- TiNiAu [I4mm]: r2SCAN unscreened intraband plasma energy 3.85 eV, lowest unscreened intraband plasma energy over electric-field directions 2.68 eV, lowest volume plasmon energy Ep 12.38 eV, interband absorption onset energy 0.44 eV, solar absorptance of an opaque sample 48 %, luminous transmittance of a 10 nm thick film 16 %
- CaPdAl [P-62m]: r2SCAN imaginary part of the interband dielectric function at 0.5 eV 103, imaginary part of the interband dielectric function at 0.75 eV 54, imaginary part of the interband dielectric function at 1 eV 27, imaginary part of the interband dielectric function at 1.25 eV 24, imaginary part of the interband dielectric function at 1.5 eV 16, imaginary part of the interband dielectric function at 2 eV 9.7